Calculated properties

Ca3FeSi2O8 (space group Pmc21)
functional: HSE06, on the structure from r2SCAN+U, of the electrons alone, at long wavelengths
birefringence: 0.030
refractive index: 1.710

In5La3O12 (space group Ia-3d)
functional: r2SCAN0, of the electrons alone, at long wavelengths
birefringence: 0.000
refractive index: 1.936

O3SmTm (space group Pnma)
functional: PBE0, of the electrons alone, at long wavelengths
birefringence: 0.061
refractive index: 1.981

K2W(O2)4 (space group R-3c)
functional: r2SCANh, of the electrons alone, at long wavelengths
birefringence: 0.004
refractive index: 1.589